First-principles data

DFT (r2SCAN) run on a-InGaZnO4, O atom (bonded to 1 In and 2 Ga; to 1 In, 2 Ga and 1 Zn without the defect; 3.65 Å from the defect) at an O vacancy (charge +2; the missing O was bonded to 1 In and 3 Zn; nearest metals Zn at 2.2 Å, In at 2.2 Å, Zn at 2.4 Å, Zn at 2.5 Å and Zn at 3.3 Å) (remark: not checked against measurements; a learned potential made the glass; without the cell's charged background, about 0.2 eV higher per unit of positive charge; with the core hole its sign may differ) finished: initial-state O 1s binding-energy shift (relative to its element's mean in the defect-free film) = 0.32 eV, initial-state O 1s binding-energy shift (relative to the same atom without the defect) = 0.01 eV